DFT results

Boltzmann transport at a constant relaxation time (r2SCAN's bands fitted to HSE06's, with spin-orbit coupling) run on AgAlAs4Si2 (space group I-4), temperature: 600, bands: hse06, doping: 19 finished: thermopower at n = 10¹⁹ cm⁻³ and T = 600 K within the constant scattering time approximation = -293 μV K⁻¹, conductivity effective mass m*c for 10¹⁹ cm⁻³ n-type doping at 600 K = 0.23 m₀, complexity factor at 600 K under 10¹⁹ cm⁻³ electron doping = 3.0, maximum n-type power factor at 600 K (τ = 10 fs) = 51.3 μW/(cm K²), (S²σ)_max for electron doping along the highest-PF axis (CRTA, τ = 10 fs, T = 600 K) = 61.2 μW/(cm K²), peak σS² along the most favorable axis relative to σS² along the least favorable axis at equal n-type doping (600 K) = 1.8
Boltzmann transport at a constant relaxation time (r2SCAN's bands fitted to HSE06's, with spin-orbit coupling) run on SSe3 (space group P3121), temperature: 600, bands: hse06, doping: 19 finished: thermopower at n = 10¹⁹ cm⁻³ and T = 600 K within the constant scattering time approximation = -383 μV K⁻¹, conductivity effective mass m*c for 10¹⁹ cm⁻³ n-type doping at 600 K = 0.55 m₀, complexity factor at 600 K under 10¹⁹ cm⁻³ electron doping = 2.4, maximum n-type power factor at 600 K (τ = 10 fs) = 26.1 μW/(cm K²), (S²σ)_max for electron doping along the highest-PF axis (CRTA, τ = 10 fs, T = 600 K) = 41.6 μW/(cm K²), peak σS² along the most favorable axis relative to σS² along the least favorable axis at equal n-type doping (600 K) = 2.3